Task: estimate the r2SCAN+rVV10 result for C₈H₆N₂O₃ (space group P2₁/c).
Answer: nearest neighbours (H–O) 0.97 Å, nearest neighbours (H–N) 1.03 Å, nearest neighbours (C–H) 1.08 Å, nearest neighbours (C–O) 1.24 Å, nearest neighbours (C–N) 1.29 Å and nearest neighbours (C–C) 1.38 Å